DFT results

r2SCAN run on HfMoCN in P31m, trigonal finished: density of states N(E) averaged over approximately EF ± 0.4 eV = 0.413 states/eV per atom
MS0 run on V3AlC2 in P63/mmc, hexagonal finished: density of states N(E) averaged over approximately EF ± 0.4 eV = 0.460 states/eV per atom
LDA (VWN) run on Zr3Ir6Fe2Co in C2/m, monoclinic finished: density of states N(E) averaged over approximately EF ± 0.4 eV = 1.038 states/eV per atom, spin polarization near EF = -24.35 %, largest on-site spin moment = 1.821 μ_B
r2SCAN run on NaLi2O9 in Imm2, orthorhombic finished: density of states N(E) averaged over approximately EF ± 0.4 eV = 0.250 states/eV per atom
LDA run on IrCo2AlGa2 in I4mm finished: density of states N(E) averaged over approximately EF ± 0.4 eV = 0.471 states/eV per atom, spin polarization near EF = 2.92 %, largest on-site spin moment = 0.111 μ_B
PBEsol run on Zr4Mo4Al3Ga in Amm2, -1.2% biaxial strain in the (001) plane finished: density of states N(E) averaged over approximately EF ± 0.4 eV = 0.525 states/eV per atom, mean in-plane stress σ∥ (positive = tensile) = -3.613 GPa
r2SCAN run on Sr3LaFe4C4 in I4mm, tetragonal finished: density of states N(E) averaged over approximately EF ± 0.4 eV = 0.716 states/eV per atom, shear modulus (VRH average) = 30.78 GPa, Hill-averaged Young's modulus = 80.04 GPa, elastic constant C11 = 208.9 GPa, elastic constant C12 = 21.52 GPa, elastic constant C13 = 23.68 GPa
PBEsol run on V2TiWS8 in Pmm2, orthorhombic finished: density of states N(E) averaged over approximately EF ± 0.4 eV = 0.491 states/eV per atom, spin polarization near EF = 14.86 %, largest on-site spin moment = 0.987 μ_B